First-principles data

| compound | space group | system | method | remark | result |
|---|---|---|---|---|---|
| h-BN | P63/mmc | Mg on B's site next to N on B's site, at the measured lattice, charge +1, C1 symmetry | DFT-r2SCAN | - | minimum N-N bond distance at the defect site 1.273 Å; total spin magnetic moment 0 Bohr magnetons |
| aluminium nitride | - | substitutional Ga impurity at the Al site adjacent to the N self-interstitial, charge state +3, C1 symmetry | HSE06 at r2SCAN's lattice | the structure may be metastable in r2SCAN | bond length r(N–N) in the defect center 1.109 Å |
| magnesium monoxide | - | substitutional N impurity at the O site adjacent to a substitutional N impurity at the O site, defect charge +3, point group C2v | DFT-r2SCAN | - | bond length r(N–N) in the defect center 1.192 Å; total spin magnetic moment 1 Bohr magnetons |